Crystal & System & Theory & Remark & Result \\
\hline
vacuum-separated ZrO₂ (100) slab containing 6 cation planes and constructed from the non-centrosymmetric orthorhombic structure (space group Pca2_1) & polar axis c, 1×2 cell, bare, doped with 1 Hf for Zr per 51 Å² cell, dopants in the second cation layer & one-shot HSE06 on r²SCAN+rVV10 orbitals and geometries & not checked against measurements; the doped film is only metastable; the k-mesh can miss a band edge & IP (surface near the dopants) 8.33 eV; IP (far surface) 8.34 eV; E_vac − E_CBM at the surface near the dopants 3.12 eV; electron affinity E_ea of the film face away from the dopants 3.14 eV; calculated E_gap (counting any surface states) 5.20 eV \\
vacuum-separated HfO₂ (101) slab containing 8 cation planes and constructed from the non-centrosymmetric orthorhombic structure (space group Pca2_1) & polar axis c, with 1 × (O replaced by 2 Cl) on each face per 36 Å² cell & one-shot HSE06 on r²SCAN+rVV10 orbitals and geometries & not checked against measurements; it may have no barrier to the lower form; only metastable; the k-mesh can miss a band edge & surface ionization energy at the positive end of the polarization 7.00 eV; ionization potential of the negatively polarized surface 9.06 eV; EA (positive polar face) 3.03 eV; EA (negative polar face) 5.09 eV; calculated E_gap (counting any surface states) 3.97 eV \\
slab model of the monoclinic ZrO₂ (101) surface (P21/c, free-standing, 8 cation layers) & with 3 H2O taken up on each face per 42 Å² cell & r²SCAN+rVV10 & not checked against measurements; sensitive to the arrangement of H; the k-mesh can miss a band edge & ionisation potential averaged over the two faces 6.24 eV; electron affinity averaged over both surfaces 1.71 eV; calculated E_gap (counting any surface states) 4.53 eV \\
a free-standing (111) film of 6 cation layers cut from monoclinic (P21/c) ZrO2 & bare, doped with 2 Y for Zr and 1 O vacancy per 49 Å² cell, dopants in the second cation layer & one-shot HSE06 on r²SCAN+rVV10 orbitals and geometries & not checked against measurements; the k-mesh can miss a band edge & IP (surface near the dopants) 7.12 eV; IP (far surface) 7.86 eV; E_vac − E_CBM at the surface near the dopants 2.20 eV; electron affinity E_ea of the film face away from the dopants 2.94 eV; calculated E_gap (counting any surface states) 4.92 eV \\